Calculated properties

- cubic SnInSr2 in Fm-3m, neutral vacancy on the Sr sublattice (V_Sr), 32-atom cell: HSE12s electronic DOS in a window of about ±0.4 eV centered on the Fermi energy 0.531 states/eV per atom